DFT results

the gas-phase reaction HN(CH3)2 + Si(OH)3(Si(OH)3) → SiH(OH)3 + Si(OH)3(N(CH3)2), second reactant: a molecular model of an oxygen vacancy, which is an Si-Si bond; surface modeled: silica | ωB97X-D3(BJ) | d(H–Si) of the new bond in the first product 1.48 angstrom | Mayer bond order of the first product's new hydrogen–silicon bond 0.96 | Si-N bond length in the second product (bond formed by the reaction) 1.70 angstrom | Si-N Mayer BO (bond formed, product 2) 1.18 | Si Hirshfeld charge (product 2) 0.54 e